orthorhombic AlCuMg₂S₄ in Pmn2₁, No. 31, Ni_Cu center | the study of a defect (r2SCAN, along one configuration coordinate) | room-temperature linewidth of the acceptor emission band: 0.32 eV | total Huang-Rhys (HR) factor of the defect centre: 6.7